Calculated properties

Formula, Symmetry, System, Functional, Remark, Result
BaPtAs, P213, r2SCAN structure, PBEsol + Boltzmann transport with a constant mean free path, "the same calculation in r2SCAN missed its lab check; without dispersion, so weakly bound layers or chains may lie too far apart; the mean Hall coefficient's sign depends on the scattering that is assumed", "295 K ordinary Hall coeff. (low field, − for electrons, + for holes) 28.9 ×10⁻¹⁰ m³/C"
intermetallic Lu6Ni2Sn, Immm, "r2SCAN-relaxed structure, a < b < c", r²SCAN+SOC + Boltzmann transport with a constant relaxation time, the same calculation in r2SCAN missed its lab check on Hall coefficients for a constant mean free path, "ordinary low-field Hall coefficient RH for B ∥ a at 295 K (negative for electrons) -1.76 ×10⁻¹⁰ m³/C; normal Hall coefficient at 295 K (low field along b, negative for n-type conduction) 4.76 ×10⁻¹⁰ m³/C; low-field ordinary Hall coefficient RH at 295 K for B ∥ c 11.3 ×10⁻¹⁰ m³/C; direction-averaged ordinary low-field Hall coefficient RH at 295 K (negative for electrons) 4.78 ×10⁻¹⁰ m³/C"
hafnium tungsten silicide HfWSi, Pnma, "crystal structure from r2SCAN, cell edges b, a, c in order of increasing length", HSE06 + Boltzmann transport with a constant mean free path, the same calculation in r2SCAN missed its lab check; a component's sign depends on the scattering that is assumed, "ordinary low-field Hall coefficient RH for B ∥ a at 295 K (negative for electrons) -0.278 ×10⁻¹⁰ m³/C; normal Hall coefficient at 295 K (low field along b, negative for n-type conduction) -3.09 ×10⁻¹⁰ m³/C; low-field ordinary Hall coefficient RH at 295 K for B ∥ c 0.681 ×10⁻¹⁰ m³/C; direction-averaged ordinary low-field Hall coefficient RH at 295 K (negative for electrons) -0.896 ×10⁻¹⁰ m³/C"
SrIrIn2, Cmcm, "r2SCAN structure, axes a < c < b", HSE06 + Boltzmann transport with a constant relaxation time, the same calculation in r2SCAN missed its lab check on Hall coefficients for a constant mean free path; the mean Hall coefficient's sign depends on the scattering that is assumed; so anisotropic that a polycrystal's value can lie far from the mean, "ordinary low-field Hall coefficient RH for B ∥ a at 295 K (negative for electrons) -2.79 ×10⁻¹⁰ m³/C; normal Hall coefficient at 295 K (low field along b, negative for n-type conduction) 1.93 ×10⁻¹⁰ m³/C; low-field ordinary Hall coefficient RH at 295 K for B ∥ c 1.57 ×10⁻¹⁰ m³/C; direction-averaged ordinary low-field Hall coefficient RH at 295 K (negative for electrons) 0.237 ×10⁻¹⁰ m³/C"